Computed values

Zr on Hf's site next to a vacancy of O in monoclinic HfO2 (space group P21/c) (charge +1, spin 1/2, on the O site with 3 Hf at a mean 2.08 Å, about C1 symmetry, nucleus: O with 4 Hf at 2.10 to 2.29 Å, 6.01 Å from the atom with the most spin) was studied in PBEsol on HSE06 geometries, where its ¹⁷O isotropic hyperfine coupling constant equals -14.1 MHz, its electron–nuclear dipolar coupling constant T for ¹⁷O (A∥ = A_iso + 2T) equals -1.47 MHz, its CQ(¹⁷O) equals -0.97 MHz and its Voronoi spin population of the atom equals 0.011 electrons.